Computed values

D022 Al3Nb by HSE06 hybrid DFT (remark: doubtful: it includes the strain energy of another functional's geometry) → energy per atom referenced to the Pm-3m structure -201.4 meV/atom
AlCo2Fe2 in #166 by PET-OMat-S (machine-learned potential) → average volume per atom 11.6 Å³ per atom
Ca2CdPBi in #36, -2.25% uniaxial strain along [100], other dimensions held by GAM → E_strained − E_unstrained 4.084 meV/atom, uniaxial stress (tension positive) -1.744 GPa
C2H6Zn in #14, at 4 GPa by HSE06+D3 → maximum distance from C to its first-shell neighbors 1.091 Å, volume change -22.34 %
YLa2O2 in #139 by r2SCAN meta-GGA → D(E) averaged from about 0.2 eV below to about 0.2 eV above EF 1.025 states/eV per atom
NiLaO6Br in #149 by HISS (remark: not the ground state; without LO-TO splitting) → top zone-centre optical mode 765 cm⁻¹
Cu3Nb2Ti2 in #156 by HSE06 hybrid DFT → E_form 0.04 eV atom⁻¹
Ti5CN4 in #166 by r2SCAN meta-GGA → E_form -1.80 eV atom⁻¹
C10H10Cl2HgN6O2 in #2, at 3 GPa by r2SCAN+D3(BJ) → lowest ω_opt(Γ) (< 0 if imaginary) 24.97 cm⁻¹
AlPt2Ti in #123, -1% biaxial strain in the (001) plane by SCAN → D(E) averaged from about 0.2 eV below to about 0.2 eV above EF 0.509 states/eV per atom, mean carrier speed at the Fermi energy 4.345 10⁵ m/s, E_strained − E_unstrained 1.187 meV/atom, average in-plane stress (tensile positive) -1.882 GPa
CrCs4S4 in #121 by MACE-MPA-0+D3(BJ) (machine-learned potential) → lowest ω_opt(Γ) (< 0 if imaginary) 38.74 cm⁻¹
TiW2ZrC4 in #12 by DFT (PBEsol) → average volume per atom 10.7 Å³ per atom
Cu3Au-type Cu3Pd, +2% uniaxial strain along [001] by mBEEF → D(E) averaged from about 0.2 eV below to about 0.2 eV above EF 0.370 states/eV per atom, mean carrier speed at the Fermi energy 7.139 10⁵ m/s
CuNaSe in #67, +2% biaxial strain in the (001) plane, other dimensions held by HSE06 hybrid DFT → calculated energy band gap 2.77 eV
CsHF2 in P63/mmc by TASK (remark: doubtful) → hole eff. mass (directional harmonic avg.) 5.743 m_0
Bi3Ba7S2 in #139 by r2SCAN meta-GGA → D(E) averaged from about 0.4 eV below to about 0.4 eV above EF 0.445 states/eV per atom